DFT results

| compound | space group | functional | remark | formation enthalpy [eV/atom] |
|---|---|---|---|---|
| monoclinic BiCs₂SbO₄ | C2, no. 5 | PBEsol | - | -1.46 |
| tetragonal Ga₃Mn₅ | I4/mcm, no. 140 | r2SCAN | - | -0.16 |
| tetragonal Hg₄AgBa₂Sb₃ | P4̄m2, no. 115 | PET-OMat-S (machine-learned potential) | doubtful: it relaxed to a cell whose proportions differ from the given one's by over 8% | -0.37 |
| cubic SnNiLuLi | F4̄3m, no. 216 | r2SCAN | - | -0.60 |
| Cu2ZnSnSSe3 | P1 | PBEsol | - | -0.40 |
| trigonal Bi₂Ti₃HfP₂ | P3m1, no. 156 | RPA@r2SCAN | - | -0.83 |
| Mn7Sn | I4/mmm | r2SCAN | not the ground state; doubtful | -0.01 |
| trigonal SnGe₂O₆ | P3̄1m, no. 162 | TPSS | - | -1.70 |